[PBE] HfTi2WSi8 in Pm, neutral Hf-on-Ti antisite (site 2 of 2), 24-atom cell: near-Fermi-level density of states (DOS, window half-width ≈ 0.4 eV) = 0.385 states/eV per atom
[LDA] vacancy-ordered double perovskite Cs₂SnCl₆, (111) slab, 18.6 Å film (remark: doubtful: it includes the strain energy of another functional's geometry): surface energy = 0.1 J m-2
[HSE06@PBE] 3R-ZrCl₂, sheet, 2 layers: theoretical band gap Eg = 1.4 eV
[PBEsol] AlGa3O6 in Cm: mass density = 5.394 g/cm3, average distance from each atom to its closest neighbor = 1.857 Å, lattice parameter a = 12.15 Å, unit-cell parameter b = 3.005 Å, unit-cell parameter c = 5.772 Å, interaxial angle β in the conventional cell = 104.0 deg
[PBEsol] Mg₃CdZn₄O₈ in R3̄m, #166: alloy formation enthalpy from the R3̄m parent compounds MgZnO₂ and CdZnO₂ = 35.61 meV/atom
[PBE] SrPtIn₂ in Cmcm, #63, (001) slab, 4.0 Å film (remark: doubtful): near-Fermi-level density of states (DOS, window half-width ≈ 0.2 eV) = 1.115 states/eV per atom
[SevenNet-l3i5 (machine-learned potential)] gamma′-WCo₃, neutral B at an interstitial site, 32-atom cell, from the pure elements: formation energy = 0.2 eV
[AM05] Ga4AlP2As3 in Cm, Se substituting for As (site 2 of 3), 1 in 9 (remark: doubtful: it includes the strain energy of another functional's geometry): energy of substitution = 0.4 eV
[PBE0@PBE] AlInGa₂P₄ in I4̄2m, #121: theoretical band gap Eg = 2.9 eV
[r²SCAN+D3(BJ)] wurtzite AlN in P63mc, (10-10) surface, 13.5 Å film: CBM depth below vacuum = 2.7 eV [experimental value: AlN (P63mc): electron affinity 1.9 eV]
[PBEsol] FeAl₂O₄ spinel, neutral Li at an interstitial site, 28-atom cell, from the pure elements: formation energy = 1.0 eV
[LDA] rutile GeO2 in P42/mnm, (001) surface, 5.8 Å film: ionization potential (IP) = 8.3 eV
[PBE+D3(BJ)] GaTe in R3m, #160, sheet, 3 layers (remark: doubtful): ionization potential (IP) = 4.7 eV [experimental value: GaTe (C2/m): ionisation energy 4.95 eV]
[HSE06@PBE] PtSe₂, sheet: CBM depth below vacuum = 4.2 eV
[PBEsol] Sc₃InAlN₅ in I4mm, #107, substitutional C on the N site (next to 4 In and 2 Sc), 20% C: lattice parameter a = 3.138 Å, unit-cell parameter c = 22.86 Å, average bond length at the dopant site (6 nearest neighbors) = 2.304 Å, lattice volume change on a per-atom basis = 2.459 %
[PBE+D3(BJ)] SnSiO₄ in Cmmm, #65, neutral O vacancy (3-fold site), under +0.8% of biaxial strain in the (001) plane ({001} on the underlying tetragonal axes), 24-atom cell, from the pure elements (remark: doubtful: it includes the strain energy of another functional's geometry): formation energy = 3.7 eV